Calculated properties

We ran rev-vdW-DF2 on the band of the rock of CH3 bonded to N (the 3rd highest in wavenumber of 3 such; 2 modes per cell) at the reacting site after the step N-Hf(NH2)(NMe2)2* + NH3 → N-Hf(NH2)2(NMe2)* + HNMe2 (earlier: Hf(NMe2)4 binds at N-H and loses NMe2 as HNMe2, then NH3 replaces the grafted group's NMe2 with NH2, releasing HNMe2) on β-Si3N4(0001) with NH2 and NH coverages of 6.0 and 6.0 nm⁻² (cell area 1.5 nm²) (remark: not checked against measurements; the product may have lower forms) and found that its out-of-plane IR intensity per cell is 0.1 km/mol.